Formula  Symmetry  Case  Theory  Computed electronic band gap [eV]
V3WS6  R3  fixed Nb3WS6 cell  PBEsol+DMFT  0.00
LaZnSbS  R-3m  -  HSE06  0.29
Ga4Te2SeS  Pm  -1% uniaxial strain parallel to [010]  HSE06+D3  1.30
NbW3Ni4Ge4  Pm  biaxially strained by +1.5% in the (001) plane  PBEsol  0.00
Ag4InSnSb2  P-4m2  -  PBEsol  0.00
C6H6Cl6FeO9Ru2  P-1  pressurized to 1 GPa  DD-RSH-CAM  5.77
Mn2CuCd  F-43m  fixed Mn2CuIn cell  PBEsol  0.00
ZrNi3Si2  C2/m  -  r2SCAN  0.00
AlIn3Ga4P6Sb2  Pm  -  HSE06  0.44
Cs2SnBrCl3I2  Amm2  -  r2SCAN  1.35
Zn5HgSe3Te3  P3m1  -  HSE06  1.22
NiAgBr6  C2/m  -  HSE06+D3(BJ)  0.00